Task: estimate the transition-state theory on rev-vdW-DF2//r2SCAN+rVV10 result for the reaction [C4H9S]* + MoO2Cl2 → Cl* + [C4H9S]MoO2Cl at a full inhibitor layer of butanethiol (bound by BuSH → C4H9S* + ½ H2; 5.4 per nm²), less one molecule per cell, on Pt(111) (clean surface) (1.67 nm² cell, gas at 10 Pa) (remark: not checked against measurements; from a constrained structure, not a true saddle; the adsorbed precursor is ionized, so this holds only at about one per cell; the products lie above the transition state; the separated products may be too high; the top may be a constrained point on the way into the layer; with estimated vibrations).
Answer: log10 of the net rate per site in s⁻¹, ignoring competing reactions (250 °C) -7.0, log10 of the net rate per site in s⁻¹, ignoring competing reactions (400 °C) -4.2 and log10 of the net rate per site in s⁻¹, ignoring competing reactions (550 °C) -2.5

Q: What does PBEsol + Landauer transport give for the fcc Cu Σ3(112)[1-10] symmetric tilt GB with Ti solute (substituting for Cu, 3.19 solute atoms per nm²) (remark: the same calculation in r2SCAN missed its lab check on pure metals' clean boundaries; may not be converged)?
A: The specific resistance added to the clean boundary's is 0.374 fΩ m², the specific resistance is 0.478 fΩ m², the mean electron reflection probability is 35.1 % and the Landauer conductance per area is 0.7332 ×10¹⁵ S/m².

Task: estimate the DFT-HSE06 result for an interstitial O2 molecule in amorphous In-Ga-Zn oxide (In:Ga:Zn = 4:2:3) (at a site beside a void where it rests at charge 0 as a triplet O2 molecule, with O bonded to no metal, and O bonded to In at 2.59 Å) (remark: a learned potential made the glass; not checked against measurements, and a related check on crystals missed; one site in one model).
Answer: transition level below conduction band (0/-2) 0.60 eV

Q: What does HSE06-D3(BJ) on r2SCAN+rVV10 geometries give for an antiparallel bilayer of HfS2 on ZrS2 midway between AbC AcB and AbC BaC stacking (sites lettered from the bottom, anions in capitals, strained to a common lattice) (remark: not checked against measurements)?
A: The electrostatic potential step (vacuum above minus below) is 14.4 mV.

Q: What does r2SCAN+rVV10 give for the reaction AsH3(g) → AsH2* + H* (dissociative adsorption; AsH2 goes to the Ga atom and H to the N atom) at two bonded surface atoms (bare Ga and bare N) on clean GaN (10-10) (1.32 nm² cell) (remark: not checked against measurements)?
A: The adsorption energy before reaction (negative if bound) is -0.87 eV and the reaction energy (from the separated reactants to the product) is -2.55 eV.

Q: What does HSE06-D3(BJ)//r2SCAN+rVV10 give for the reaction Al(acac)2* + F* → Al vacancy + AlF(acac)2(g) at a top Al atom (originally bonded to 5 F) on amorphous AlF3 (1.39 nm² cell) (remark: not checked against measurements; crowded by its periodic images; one site of one small amorphous model)?
A: The desorption energy of the etch product is 3.98 eV.

Task: estimate the transition-state theory on r2SCAN-D4//PBE0-D3(BJ) result for the gas-phase reaction Al(nPr)3 → AlH(nPr)2 + propene (remark: not checked against measurements; the saddle lies below the separated products).
Answer: log10 of the high-pressure rate constant in s⁻¹ (200 °C) 2.3, log10 of the high-pressure rate constant in s⁻¹ (300 °C) 4.3 and log10 of the high-pressure rate constant in s⁻¹ (400 °C) 5.7

Task: estimate the HSE06 on r2SCAN geometries result for an O atom (bonded to 1 In and 2 Ga; 3.71 Å from the defect) at an O vacancy holding one H (charge +1; as H on metal; the missing O was bonded to 1 In, 1 Ga and 2 Zn; nearest metals Ga at 1.9 Å, Zn at 2.4 Å, Zn at 2.5 Å, In at 2.8 Å and Ga at 3.3 Å) in amorphous InGaZnO4 (cooled at 270 K/ps) (remark: such values missed their lab check; a learned potential made the glass).
Answer: quadrupole coupling C_Q of ¹⁷O 5.72 MHz

Q: What does r2SCAN on r2SCAN+rVV10 geometries give for an O atom (bonded to P and In of the surface; one of 2 alike) of reacted O3 (split into 3 × O (on In and P)) on clean (110)-oriented InP surface (coverage 0.68 per nm²) (remark: other products may be lower)?
A: The Bader charge of O (ground state) is -1.45 e, the Bader charge of O (with the core hole, counting its charge) is -0.86 e, the adsorbate's gain of Bader electrons with the core hole (which overstates the charge transfer) is 0.38 and the range of the initial-state O 1s shifts over the like atoms (highest less lowest) is 0.29 eV.

Task: estimate the r2SCAN + Boltzmann transport result for Laves phase Mg2Cu3Si (remark: this method missed its lab check).
Answer: electron mean free path at 295 K, as ρλ over the phonon-limited resistivity (along a) 20.5 nm, electron mean free path at 295 K, as ρλ over the phonon-limited resistivity (along c) 21.3 nm, current-weighted electron mean free path at 295 K (along a) 22.3 nm and current-weighted electron mean free path at 295 K (along c) 21.8 nm

Task: estimate the DFT-r2SCAN result for wurtzite GaN with Zn on 16.7% of the cation sites and Hf on 16.7% of the cation sites ((0001) film at -2% biaxial strain, one quasi-random Ga32Zn8Hf8N48 cell, single domain) (remark: not checked against measurements).
Answer: elastic constant C11 317 GPa, elastic constant C12 153 GPa, elastic constant C13 120 GPa, elastic constant C33 322 GPa and elastic constant C44 71 GPa

Q: What does CCSD(T)//ωB97X-D3(BJ) give for dissociative electron attachment to gas-phase AlF(NH2) forming NH2⁻ and AlF (remark: not checked against measurements)?
A: The thermochemical threshold energy at 0 K is 1.61 eV.

Q: What does RPBE on rescaled r2SCAN geometries give for a freestanding 1.04 nm (100) film of cubic rhodium aluminide in Pm-3m, #221 (7 atomic layers, both faces Al-terminated, 300 K, current along [011]) (remark: not checked against measurements; the relaxation wasn't fully converged; functionals differ widely on its moments)?
A: The ballistic conductance per width (Fermi level shifted by -0.2 eV) is 6.59 G₀/nm, the ballistic conductance per width (Fermi level shifted by -0.1 eV) is 8.10 G₀/nm, the ballistic conductance per width (Fermi level shifted by +0.1 eV) is 11.5 G₀/nm and the ballistic conductance per width (Fermi level shifted by +0.2 eV) is 12.8 G₀/nm.

Task: estimate the ωB97M-V/SMD//B3LYP-D4 result for the aqueous cleavage of the Ge-Ge bond of GeH2(OH)-GeH3 (a cluster model of germanium) by F⁻ (3 further explicit waters, etchant at 1 mol/L, associative path) (remark: this method missed its lab check; no saddle was found, so a constrained structure stands in for it).
Answer: electronic energy of the first transition state relative to the separated reactants (Ge-F forms) 31.3 kJ/mol and electronic energy of the third transition state relative to the separated reactants (Ge-O forms) 49.1 kJ/mol

Q: What does r2SCAN+rVV10 give for NH on (2×1) Si0.5Ge0.5(100) with the dimer dangling bonds saturated by hydrogen, one H per dimer atom (coverage 0.82 per nm², intact) (remark: one random arrangement of the alloy; at best metastable, as a reacted form is lower in r2SCAN+rVV10; a bond of the surface opens)?
A: The net Bader charge on the adsorbate is -1.30 e, the vacuum level shift on adsorption is 0.24 eV and the magnitude of the adsorbate's Hirshfeld spin moment is 0.00 μB.

Q: What does PBEsol + Boltzmann transport give for Cu3Au-type HfRh3 (remark: the same calculation in r2SCAN missed its lab check)?
A: The phonon-limited resistivity at 295 K is 11.1 μΩ cm, the phonon-limited resistivity at 373 K is 14.2 μΩ cm and the phonon-limited resistivity at 673 K is 25.9 μΩ cm.

Task: estimate the r2SCAN+rVV10 result for the band of the antisymmetric Si-C stretch of CH3 bonded to Si (mixed with the skeletal bend at Si bonded to two C, Cl and O; rock of CH3 bonded to Si; one mode per cell) at the reacting site after the step O-H* + SiMe3Cl → O-SiMe2Cl* + CH4 on a-SiO2 surface at a coverage of 4.1 OH/nm² (1.5 nm² cell) (remark: not checked against measurements; one small patch, and a learned potential made the glass; the product may have lower forms).
Answer: infrared intensity (per cell, field normal to the surface) 2.6 km/mol

Task: estimate the DFT-r2SCAN result for the complex formed by a vacancy on the O sublattice and a vacancy on the O sublattice (VO–VO) in bromellite (beryllia) (charge 0) (remark: such values missed their lab check, which had only other elements).
Answer: initial-state Be 1s binding-energy shift from the perfect crystal (one atom 0.9 Å from the defect's centre) 0.27 eV, initial-state Be 1s binding-energy shift from the perfect crystal (one atom 1.7 Å from the defect's centre) 0.20 eV, initial-state Be 1s binding-energy shift from the perfect crystal (mean over 2 atoms 2.1 Å from the defect's centre) 0.23 eV, initial-state Be 1s binding-energy shift from the perfect crystal (mean over 2 atoms 2.6 Å from the defect's centre) 0.24 eV and initial-state Be 1s binding-energy shift from the perfect crystal (one atom 2.8 Å from the defect's centre) 0.23 eV

Task: estimate the r2SCAN on HSE06 geometries result for the complex formed by H at an interstitial site and F at an interstitial site (H_i–F_i) in cubic indium(III) oxide (charge +1, spin 1/2, about C1 symmetry, nucleus: H with 1 O at 0.98 Å, part of the defect, 7.44 Å from the atom with the most spin) (remark: the defect's images may have set the spin's place).
Answer: isotropic ¹H hyperfine coupling a -0.06 MHz, axial ¹H hyperfine coupling b (A∥ = a + 2b) 0.40 MHz and net spin on the atom (in its Voronoi cell) 0.000 electrons

Q: What does HSE06 on r2SCAN+rVV10 geometries give for tetragonal (P42/nmc) ZrO2 doped with Si on 3.12% of the cation sites, plus uncompensated vacancies on 1.56% of the O sites (stress-free, one quasi-random Zr31SiO63 cell) (remark: not checked against measurements)?
A: The highest filled level relative to the polar Pca21 phase's (aligned at the anions) is -0.29 eV and the lowest empty level relative to the polar Pca21 phase's (aligned at the anions) is -0.07 eV.

Task: estimate the RPBE on r2SCAN+rVV10 geometries result for an isolated Cu atom on unsupported graphene with a 21.8° tilt GB made up of five- and seven-membered rings (remark: the same calculation in r2SCAN+rVV10 missed its lab check).
Answer: binding energy (at its deepest site, against the free atom, positive if bound) 0.22 eV, energy relative to the free atom (at the transition state for passing through) 4.94 eV, energy relative to an adatom on the pristine sheet (at its deepest site) -0.32 eV and energy relative to an adatom on the pristine sheet (at the transition state for passing through) 4.84 eV

Task: estimate the r2SCAN+rVV10 result for one Re atom on defect-free freestanding single-layer 1T-PtSe2 (remark: not checked against measurements; may not be converged; a trap on the path costs more to leave).
Answer: barrier to pass through the sheet from where it lands 0.01 eV

Q: What does RPBE-D3//r2SCAN+rVV10 give for atomic O adsorbed on fluorinated MgO(111), with 13.1 bridging F per nm² (coverage 1.09 per nm²) (remark: not checked against measurements; a bond of the surface opens)?
A: The adsorption energy (negative if bound) is -0.48 eV and the adsorption energy (against half a free O2 molecule) is 2.42 eV.

Task: estimate the CCSD(T)//ωB97X-D3(BJ) result for the gas-phase dissociative ionization e⁻ + Al(nPr)Cl → Al(nPr) + Cl⁺ + 2 e⁻ (remark: not checked against measurements).
Answer: thermochemical threshold energy at 0 K 16.53 eV

Q: What does transition-state theory on ωB97M-V//r2SCAN+rVV10 give for the reaction N-H* + SiMe3(OMe) → N-SiMe3* + MeOH (SiMe3(OMe) = methoxytrimethylsilane) on a-Si3N4 with 4.3 NH2/nm² and 4.3 NH/nm² (1.16 nm² cell, gas at 10 Pa) (remark: r2SCAN+rVV10 missed its lab check on sticking probabilities; a higher saddle may lie on the way; its edge-sharing tetrahedra may be unusually reactive; one patch of a glass that a learned potential made; the slab has a lower form)?
A: The log10 of the net rate per site in s⁻¹, ignoring competing reactions (150 °C) is -11.9, the log10 of the net rate per site in s⁻¹, ignoring competing reactions (250 °C) is -10.2, the log10 of the net rate per site in s⁻¹, ignoring competing reactions (350 °C) is -9.0 and the log10 of the net rate per site in s⁻¹, ignoring competing reactions (450 °C) is -8.2.

Task: estimate the r2SCAN+rVV10 result for the reaction [C4H10O3P]* + Mo(PhEt)2 → [C4H10O3P]Mo(PhEt)* + PhEt (Mo(PhEt)2 = bis(ethylbenzene)molybdenum) at a full inhibitor layer of butylphosphonic acid (bound by BuPO3H2 → PC4H10O3* + ½ H2; 5.9 per nm²), less one molecule per cell, on Mo(110) (clean surface) (1.54 nm² cell) (remark: not checked against measurements; from a constrained structure, not a true saddle; its electronic state is in doubt; the reference layer relaxed to a lower form).
Answer: transition-state energy (relative to the separated reactants) 4.89 eV and activation barrier (from the adsorbed state) 5.46 eV

Task: estimate the PBE0-D3(BJ)/SMD//B3LYP-D4 result for Si-H oxidation of Si(OH)3-H by CH3COOOH(aq) (3 further explicit waters, etchant at 1 mol/L, multistep oxidation) (remark: this method missed its lab check).
Answer: Gibbs energy barrier at 25 °C (largest rise from the reactants or any minimum reached first) 82.3 kJ/mol and log10 of the Eyring rate per bond in s⁻¹ (25 °C, 1 mol/L of etchant) -1.6

Task: estimate the PBE0-D3(BJ)//ωB97X-D3(BJ) result for gaseous In(OMe) (name: methoxoindium) (remark: not checked against measurements).
Answer: vertical ionization energy 8.58 eV and adiabatic ionization energy 8.16 eV

Task: estimate the PBE0-D3(BJ)//ωB97X-D3(BJ) result for the exchange reaction Al(C2H5)3(g) + Al(CH3)3(g) → Al(C2H5)2(CH3)(g) + Al(C2H5)(CH3)2(g) (remark: not checked against measurements).
Answer: reaction enthalpy at 298 K -0.3 kJ/mol

Task: estimate the r2SCAN on r2SCAN+rVV10 geometries result for one He atom in amorphous Ta2O5 (remark: not checked against measurements; a learned potential made the glass).
Answer: solution energy at the lowest site (from the free gas, negative if bound, median over 5 cells) 0.04 eV

Q: What does DFT-HSE06 give for wurtzite-type AlN with magnesium substituted on 8.33% and tin on 8.33% of the cation sites (stress-free, one quasi-random Al40Mg4Sn4N48 cell) (remark: not checked against measurements)?
A: The lattice constant a is 3.158 Å and the lattice constant c is 5.041 Å.

Task: estimate the r2SCAN+rVV10 result for monoclinic ZrO2, space group P21/c, with Lu on 6.25% and Nb on 6.25% of cation sites (stress-free, one quasi-random Zr28Lu2Nb2O64 cell) (remark: not checked against measurements).
Answer: mean optical permittivity 4.95